DFT results

DFT-HSE06 run on Na2AlNiO4 [P2/m], at 2 GPa (remark: not the ground state) finished: maximum spin magnetic moment on a single atom = 0.886 μB
DFT-HSE06 run on AmOCl [P4/nmm], +2.25% uniaxial strain along [110], other dimensions held (remark: doubtful) finished: calculated band gap = 2.29 eV